First-principles data

Crystal, Symmetry, Method, Result
Zr3Hf3GeSb2, #189, DFT (r2SCAN), Sb-site Vzz 4.11 ×10²¹ V/m²; antimony electric field gradient (EFG) asymmetry parameter 0.00; absolute value of the nuclear quadrupole coupling constant of antimony 53.9 MHz; Sb NQR frequency ν_NQR (highest line) 16.2 MHz
Ga4RuNi3La2, #115, DFT (r2SCAN), L* value 81; a* value -3; CIE 1976 b* coordinate 11; CIELAB chroma C* 11
MgPtAl4, Cmcm, DFT (r2SCAN), ρλ product along the least favorable axis 21.6 ×10⁻¹⁶ Ω m²
MgBiKS3, #11, hybrid DFT (HSE06), theoretical VBM–CBM gap 2.77 eV
ScNbO4 (scandium niobate), #30, DFT (r2SCAN), Sc 3d orbital occupancy per atom 1.1; band center ε_3d − E_VBM of occupied Sc states -2.57 eV; Nb 4d orbital occupancy per atom 2.5; band center ε_4d − E_VBM of occupied Nb states -3.55 eV; O 2p orbital occupancy per atom 4.9; band center ε_2p − E_VBM of occupied O states -2.11 eV
TiYGe, #139, DFT (r2SCAN), average interband dielectric loss factor ε″ over the 800–2500 nm band 19
La5InS4, I4/m, r2SCAN+rVV10, shortest La–S bond length 2.92 Å; shortest La–In bond length 3.00 Å
Ga4Pd2Ca3, #12, DFT (r2SCAN), Pd 4d orbital occupancy per atom 9.4; band center ε_4d − EF of occupied Pd states -3.33 eV; Ga 4s orbital occupancy per atom 1.4; band center ε_4s − EF of occupied Ga states -6.25 eV; Ga 4p orbital occupancy per atom 2.6; band center ε_4p − EF of occupied Ga states -2.17 eV
AlCuZr, #189, DFT (r2SCAN), absorption cross section per unit volume of a small sphere in water from 400 to 700 nm 15 μm²/μm³; absorption cross section per unit volume of a small sphere in water from 700 to 1350 nm 4.4 μm²/μm³
Pb2TlLiBr6, #146, r2SCAN+rVV10, Li-site Vzz 0.00 ×10²¹ V/m²; Tl-site Vzz 4.34 ×10²¹ V/m²; thallium electric field gradient (EFG) asymmetry parameter 0.00
TaMn4Zn, F-43m, DFT (r2SCAN), theoretical VBM–CBM gap 0.00 eV
AuBa6N2, #12, r2SCAN+rVV10, average Ba Bader charge 0.88 e; average Au Bader charge -1.56 e; average N Bader charge -1.86 e